diffusion of subsurface F toward the Cu(100) surface, areal density 1.7 F nm⁻², outward hop from the lowest-energy site between 2.15 and 4.3 Å deep to the lowest-energy on-surface site by RPBE + harmonic transition-state theory on rescaled rev-vdW-DF2 geometries and vibrations (remark: not checked against measurements; a lower route may have been missed; the saddle leads to a state with a displaced host atom) => log₁₀ rate constant (s⁻¹) at 200 °C 12.7, log₁₀ rate constant (s⁻¹) at 300 °C 12.8, log₁₀ rate constant (s⁻¹) at 400 °C 12.8
(0001) surface of β-Si3N4 terminated by NH2 (6.0 nm⁻²) and NH (6.0 nm⁻²), etch step (*N)Si(OH)3 + H2O(g) + H2O(g) → *NH + H2O(g) + Si(OH)4(g) (H2O breaking the last Si-N back bond, with a second H2O as the proton's relay; once the site has reacted with 2 H2O), cell area 1.50 nm² by r2SCAN+rVV10 => zero-point vibrational energy (ZPVE) correction to the barrier height from the adsorbed state -0.04 eV, ZPE correction to the transition-state energy relative to the separated reactants 0.19 eV, ZPE contribution to E_coads of both molecules before reaction 0.23 eV, ΔE_ZPE (separated reactants → separated products) 0.04 eV
zinc-blende ZnSe [F-43m], Rh_Zn by r²SCAN => Q_Bader(Rh), q = +2 0.41 e, Q_Bader(Rh), q = +1 0.42 e, Q_Bader(Rh), q = 0 0.43 e, Q_Bader(Rh), q = -1 0.22 e
gas-phase reaction AlMeCl2(NHMe2) → AlMeCl2 + HNMe2 by a collision-limit estimate on ωB97M-V//PBE0-D3(BJ) (remark: not checked against measurements) => upper bound on log10(k∞/s⁻¹) at 200 °C 2.0, upper bound on log10(k∞/s⁻¹) at 300 °C 5.0, upper bound on log10(k∞/s⁻¹) at 400 °C 7.0
clean RuAl(110), ordered monolayer of the amine C18H39N (R-NH2 → RNH2*, R = octadecyl), 5.32 molecules per square nanometre, with 2 in the computational cell by r2SCAN+rVV10 on rev-vdW-DF2 geometries (remark: not checked against measurements; r2SCAN+rVV10's magnetism here may be an artefact) => average reaction energy per adsorbate (uncoated surface and gas as reference, negative = favourable) -2.49 eV, work function of the bare surface 4.81 eV
gaseous RhH(OH)Cl3 by r2SCAN-D4//ωB97X-D3(BJ) (remark: a species has a lower, rearranged form) => ΔE(triplet → singlet) 30.5 kJ mol⁻¹
the reaction HF* → F* + H* on Al/Ir-terminated IrAl(110) precovered with 11.7 F per nm², 1.02 nm² cell by r2SCAN+rVV10//rev-vdW-DF2 (remark: the same calculation in rev-vdW-DF2 missed its lab check on clean surfaces' barriers; the layer has a lower arrangement that the search missed; the surface itself rearranges; counts from the reactant's rearranged layer; the top may be too high, as its layer is in a higher form than the reactant's; may include a further rebuilding of the surface; any barrier to entering the layer is left out) => apparent activation barrier, referenced to the gas-phase reactant -0.27 eV
reaction W((CH3)3CN)2(N(CH3)2)2(g) + 12 HCHO(g) → W(s) + 6 C2H2(g) + 12 CO(g) + 21 H2(g) + 2 N2(g) by ωB97M(2) with measured sublimation enthalpies (remark: the same calculation in ωB97M-V missed its lab check) => ΔrH(298 K) 17.24 eV
hydroxylated wurtzite ZnO(0001) (5.6 bridging OH/nm²), surface Zn atom (bonded to 3 O, and to O of the adsorbate; 1.4 Å below the adsorbate-free surface's top heavy atom) beside intact adsorbed acetylacetone (enol), adsorbed at an areal density of 0.92/nm² by r2SCAN ΔSCF on r2SCAN+rVV10 geometries (remark: the slab has an unscreened polarization field; at best metastable, as a reacted form is lower; a bond of the surface opens) => relaxation contribution to the Zn 2p3/2 chemical shift with respect to the substrate peak 0.16 eV
bare tetragonal SrTiO3(001), SrO-ended, ordered monolayer of the alcohol C8H18O (R-OH → RO* + H*, R = octyl, H* on a surface anion), 3.3 molecules per nm², 1 per cell by rev-vdW-DF2 (remark: this kind of calculation missed its lab check; such changes were mostly too negative) => surface-dipole contribution to the work function change on coating (vacuum-level step, no band bending) 1.33 eV
Al3InAs4 [P-43m], vanadium dopant on an In site, atomically ordered alloy by DD-RSH-CAM (remark: this method missed its lab check) => highest thermodynamically stable charge state 0.00 e, q_min (lowest stable charge state) -1 e
an extra Au atom in hydrogenated amorphous silicon carbonitride (SiCN:H) with 39% H, charge +3, Fermi level at mid-gap, mean over cells' lowest sites by r²SCAN (remark: not checked against measurements; the glass is a bond-switching model; charge or spin leaves the guest in some cells) => solution energy with bulk gold as the reference state 7.37 eV, incorporation energy relative to an isolated Au atom 3.94 eV
Si on Ni sites at the coincidence-matched interface of N-terminated wurtzite AlN(000-1) with NiAl(110), solute coverage 1 atom per 0.93 nm², 8:11 coincidence cell, 12.4° rotation, AlN strained 3.7% and -2.7% by r²SCAN (remark: not checked against measurements; an idealized interface, with no sites tried inside the AlN) => min E_seg vs. substitutional solute in bulk NiAl (E_seg < 0: segregation favored) -2.55 eV
a-InGaZnO4 functionalized with OH at 6.9 groups/nm², Cl atom (in ClHInO; bonded to In; accepting an H bond from O) of the adsorbed product of the step O-InCl2* + H2O → O-InCl(OH)* + HCl (earlier: InCl3 monomer binds at O-H and loses Cl as HCl), adsorbed at an areal density of 0.86/nm² by PBEsol ΔSCF on r2SCAN+rVV10 geometries (remark: its lab check passed, but had no case like this; one small patch, and a learned potential made the glass; the surface is metastable, as it has a lower form; the product may have lower forms) => BE(Cl 2p3/2) relative to E_vac of the surface prior to adsorption (single-line experimental calibration) 203.53 eV
precursor complex in the gas-phase ligand metathesis of YCl3 with SiH(CH3)3 giving YHCl2 and SiCl(CH3)3, spin-zero state by ωB97X-D3(BJ) => entropy relative to the separated reactants at 298 K and 1 bar -147.1 J/(mol K), r(Y–Si) for the extra bond linking the two reactants 3.13 Å, Y-Si MBO (additional reactant–reactant bond) 0.14, r(Y–C) for the extra bond linking the two reactants 2.74 Å, Y-C MBO (additional reactant–reactant bond) 0.20, sum of Hirshfeld charges on the atoms of the first reactant -0.32 e
gas-phase reaction Mo(N(CH3)2)4 + cyclo[NHSiH2NHSiH2] → Mo(NHSiH2NHSiH2N(CH3)2)(N(CH3)2)3, second reactant: a molecular model of a silazane ring of two Si; surface modeled: silicon nitride by ωB97X-D3(BJ) => separation in the product of the molybdenum and nitrogen atoms whose bond was cleaved 4.68 Å, BO_Mayer(Mo–N) of the broken bond in the product 0.00, distance between the newly bonded Mo and N atoms in the product 1.97 Å, Mo–N Mayer bond order in the product (new bond) 0.88, distance between the newly bonded Si and N atoms in the product 1.72 Å, Si–N Mayer bond order in the product (new bond) 1.07
zirconium replacing one silicon atom in the topmost atomic plane of the cobalt/silicon-terminated (100) surface of CoSi by rev-vdW-DF2 (remark: this method missed its lab check on pure metals) => seg. energy (ref. like site at depth 4.4 Å, negative favors this site) -1.32 eV
the reaction Pt(MeCp)(CH3)3* → Pt(cyclo[C(CH2)CHCHCHCH])(CH3)3* + H* on Pt(111) by rev-vdW-DF2 (remark: this method puts whole depositions too far uphill; an adsorbate's ring lies on the surface, and has nearly left its metal) => ΔE_rxn (species adsorbed separately) -1.36 eV
diffusion of the pair of substitutional B and a vacancy on Si sites along the (101) twin boundary in MnP-type NiSi by GGA-PBEsol (remark: not checked against measurements) => E_seg relative to the same defect in bulk NiSi (negative = bound) -0.06 eV
Ti5Si3 [P63/mcm], Cr on Ti's site, the lowest of the inequivalent sites by RPBE on r2SCAN geometries (remark: not checked against measurements) => Cr impurity formation energy, referenced to bulk Cr and bulk Ti 0.48 eV
Mg monomer on Ru(10-10) by transition-state theory on RPBE with PBEsol's prefactor (remark: the same calculation in r2SCAN+rVV10 missed its lab check on barriers; the program warned about an electronic state; the slab's magnetism may be an artefact; only a scale, as the barrier is under 3 kT) => hopping rate per path in the easiest direction at 250 °C 3.2e+11 s⁻¹, hopping rate per path in the easiest direction at 400 °C 5.8e+11 s⁻¹
chlorine substituting for oxygen in amorphous indium zinc oxide with In:Zn = 1:5, mean over sites, Fermi level at the conduction band minimum, against ½Cl2 and ½O2 by HISS (remark: a learned potential made the glass; not checked against measurements; some sites trap no further electrons) => energy of formation for charge state +1 1.37 eV
V_O near the interfaces of a HfO2/SiO2 bilayer on Si(001), 0.8 Å deep in a-SiO2 beyond interface no. 3 (second interface of SiO2 with HfO2), 2 Hf and 1 Si around the site by r²SCAN (remark: one site in one model; a metastable level in HSE06; not converged with the cell's size; the same calculation in HSE06 missed its lab check) => +2/+1 CTL with respect to the VBM of Si 0.21 eV
a-SiO2 functionalized with OH at 4.1 groups/nm², C atom (in C10H31N5Ta; bonded to 3 H and N; one of 10 alike) of reacted Ta(NMe2)5 (turned into C10H31N5Ta (with H from the slab, on O)), adsorbed at an areal density of 0.69/nm² by HSE06 ΔSCF on r2SCAN+rVV10 geometries (remark: not checked against measurements; one small patch, and a learned potential made the glass; the surface is metastable, as it has a lower form; other products may be lower) => C 1s core-level shift referenced to C with 3 H neighbours and one N neighbour in Ta(NMe2)5 vapour -0.03 eV
a shorted capacitor of polar (Pca21) HfO2 (111) between Ru(0001) electrodes, 6 cation planes thick, hcp Ru strained to fit the film, abrupt single-domain model, polarization counted from cubic fluorite, with 1/2 F added for each outermost cation at its top interface, polarized away from the top interface, at the interface that the polarization points toward by r2SCAN+rVV10 (remark: not checked against measurements) => N_contacts/A for O(film)–Ru(electrode) 6.7 per nm², shortest distance from a film oxygen atom to an electrode ruthenium atom 2.05 Å, mean contact distance between the film's oxygen and the electrode's ruthenium atoms 2.09 Å, N_contacts/A for Hf(film)–Ru(electrode) 31.2 per nm², shortest distance from a film hafnium atom to an electrode ruthenium atom 2.98 Å, mean contact distance between the film's hafnium and the electrode's ruthenium atoms 3.36 Å
SiH3N(CH3)2* → SiH2N(CH3)2* + H* on Ru/Si-terminated CsCl-type RuSi(110) with 7.2 Cl/nm² preadsorbed, supercell area of 0.97 nm² by r2SCAN+rVV10//rev-vdW-DF2 (remark: the same calculation in rev-vdW-DF2 missed its lab check on clean surfaces' barriers; the surface itself rearranges; the layer rearranges into a higher form than its reference, and a lower one may exist; the barrier may be too high, as the path starts above the reactants' lowest state) => activation energy from the adsorbed reactant 0.46 eV
decomposition of SiH4* to SiH3* + H* over silicon-terminated NbSi2(10-12) with preadsorbed fluorine (16.3 atoms/nm²), supercell area of 1.53 nm² by harmonic transition-state theory on optB88-vdW//rev-vdW-DF2 (remark: the same calculation in rev-vdW-DF2 missed its lab check on clean surfaces' barriers; the layer has a lower arrangement that the search missed; the surface itself rearranges; the layer rearranges into a higher form than its reference, and a lower one may exist; may include a further rebuilding of the surface) => log10 γ (reaction probability per gas-phase collision with the surface, no blocking by the layer, 300 °C) -14.8
bare a-Al2O3 surface, intact adsorbed EtOH, adsorbed at an areal density of 0.90/nm² by r2SCAN on r2SCAN+rVV10 geometries (remark: one small patch, and a learned potential made the glass; at best metastable, as a reacted form is lower) => vacuum-level shift upon adsorption (vs. the adsorbate-free surface) -1.08 eV
zinc-blende CdTe, As_Te-P_Te complex, charge +2, C1 symmetry, local vibrational mode: the 3rd highest of 5 found about its light atoms by PBEsol at r2SCAN's lattice (remark: the defect has a further local mode, which wasn't calculated) => harmonic frequency calculated in the 64-atom host supercell with one k-point 272 cm⁻¹
H diffusion along the Σ5 (210)[001] symmetric tilt grain boundary in fcc Ir by RPBE (remark: the same calculation in r2SCAN missed its lab check) => segregation energy, E_seg, with respect to the most stable bulk site in Ir (negative for attraction) -0.82 eV
O vacancy with 2 H atoms added near the interface between Si4O5N2 and Si(001), at a depth of 0.3 Å in amorphous Si4O5N2 from interface 1 by r²SCAN (remark: one site in one model; one charge is only metastable; the passivant doesn't stay bonded at the defect; its depth differs with its charge; the same calculation in HSE06 missed its lab check) => +2/+1 CTL with respect to the VBM of Si -0.79 eV
CuInP2S6-type monolayer of AgSbP2S6, nonpolar reference, at the polar phase's lattice by DFT-LDA (remark: not checked against measurements) => energy relative to the polar phase 14.93 meV per 10-atom cell